First-principles data

compound & space group & case & theory & remark & log₁₀ c$_{v}$ for 50% H trapping at 100 °C (c$_{v}$ in vacancies per host atom) & log₁₀ c$_{v}$ for 50% H trapping at 400 °C (c$_{v}$ in vacancies per host atom) & log₁₀ c$_{v}$ for 50% H trapping at 800 °C (c$_{v}$ in vacancies per host atom) \\
\hline
RuAl (ruthenium aluminide) & Pm$\bar{3}$m, no. 221 & V_Ru–H complex & PBEsol on rescaled r2SCAN geometries & not checked against measurements & -8.2 & -4.7 & -3.1 \\